Computed values

| Compound | System | Theory | Remark | Result |
|---|---|---|---|---|
| low-cristobalite SiO2(101) carrying 4.9 single (Q³) SiOH groups per 100 Å² | reaction Sn-O-H* + SiCl4 → Sn-O-SiCl3* + HCl (next cycle's ligand exchange; following O-H* + SnCl4 → O-SnCl3* + HCl and then O-SnCl3* + H2O → O-SnCl2(OH)* + HCl and then O-SnCl2(OH)* + H2O → O-SnCl(OH)2* + HCl and then O-SnCl(OH)2* + H2O → O-Sn(OH)3* + HCl; the grafted Sn is bonded to one O and one OH of the surface), cell area 1.63 nm² | RPBE//r2SCAN+rVV10 | r2SCAN+rVV10 missed its lab check on barriers; a higher saddle may lie on the way; the starting surface has a lower form | intrinsic activation energy (adsorbed state to transition state) 0.66 eV; transition-state energy relative to the separated reactants 0.94 eV; reverse barrier from the adsorbed products 1.02 eV; largest energy rise from any state to any later state along the reaction coordinate, including product desorption 0.94 eV |
| clean AlSb (110) | reaction Al(CH3)3(g) → Al(CH3)2* + CH3* (dissociative adsorption; Al(CH3)2 goes to the Sb atom and CH3 to the Al atom) at two bonded surface atoms (bare Al and bare Sb), 1.61 nm² supercell | HSE06-D3(BJ)//r2SCAN+rVV10 | r2SCAN+rVV10 missed its lab check on barriers | ΔE‡ (from the adsorbed state) 0.14 eV; transition-state energy relative to the separated reactants -1.24 eV; reverse activation energy 0.41 eV |
| clean (111) surface of germanium in its 2×2 adatom reconstruction | reaction Si3H8(g) → SiH(SiH3)2* + H* (dissociative adsorption; SiH(SiH3)2 goes to the Ge rest atom and H to the Ge adatom) at an adatom and the nearest rest atom (bare Ge and bare Ge), 1.66 nm² supercell | rev-vdW-DF2//r2SCAN+rVV10 | r2SCAN+rVV10 missed its lab check on barriers | ΔE‡ (from the adsorbed state) 0.77 eV; transition-state energy relative to the separated reactants 0.31 eV; reverse activation energy 0.56 eV; overall energy barrier (largest rise from any state to a later one) 0.77 eV |
| amorphous Si2N2O with 1.7 NH2, 3.4 OH and 3.4 NH per nm² | etch step (*N)(*O)2SiF + H2O(g) → (*O)2SiF(OH) + *NH (H2O breaking the Si-N back bond), at the Si that starts bonded to F at 1.59, O at 1.62, O at 1.62 and N at 1.70 Å, whose 1.70 Å bond breaks, 1.18 nm² cell | rev-vdW-DF2//r2SCAN+rVV10 | r2SCAN+rVV10 missed its lab check on barriers; a lower path may exist; its edge-sharing tetrahedra may be unusually reactive; one patch of a glass that a learned potential made; one site of one small amorphous model; the path runs on past a lower adduct; the surface is metastable, as it has a lower form | barrier height ΔE‡ above the adsorbed pre-reaction complex 1.57 eV; transition-state energy relative to the separated reactants 0.77 eV; backward barrier from a reaction intermediate 1.14 eV |